Calculated properties

bismuth selenoiodide (space group P21/m), +1% biaxial strain parallel to (100), zero out-of-plane strain by DFT-LDA -> hole mass (harmonic mean over directions) 2.967 m_e
Sn2Mg3S3Te2 (space group R3m) by BEEF-vdW -> theoretical band gap 0.46 eV
Al2Ni3PdHf2 (space group P3m1), under uniaxial strain of -1.5% in the [11-20] direction, other dimensions fixed by MACE-MPA-0 (machine-learned potential) -> energy relative to the unstrained cell 2.639 meV/atom, uniaxial stress, positive in tension -3.768 GPa
SnZn2PbS4 (space group Pmmm) by PET-MAD-S 1.6 (machine-learned potential) -> energy of formation -0.45 eV/atom
Y2FeNiGe4 (space group Amm2) by vdW-DF2 -> volume 19.6 Å³/atom
CrZrSi4C6 (space group Pmm2), uniaxial strain ∥ [001]: -1% by r2SCAN-L -> density of states within about 0.4 eV of the Fermi level 0.184 states/eV per atom, spin polarisation near the Fermi level 36.93 %, largest spin moment on one atom 1.914 μB
NiZr2GeSi (space group C2/m), +2.4% biaxial strain parallel to (001), zero out-of-plane strain by r2SCAN+rVV10 -> density of states within about 0.2 eV of the Fermi level 0.538 states/eV per atom
C8H8Sb2Se2 (space group C2/c), at a pressure of 3 GPa by HSE06+D3(BJ) -> theoretical band gap 0.00 eV